RPBE run on defect-free fcc Cu, T = 0 K, pulled ⊥ (410), fixed transverse lattice, no shear, minimal cell (no slip possible), σ > 0 in tension finished: axial stress at an applied strain of 33.75% = 19.0 GPa, axial stress at an applied strain of 34.5% = 19.0 GPa, axial stress at an applied strain of 36% = 18.9 GPa, axial stress at an applied strain of 39% = 18.6 GPa, axial stress at an applied strain of 42% = 18.2 GPa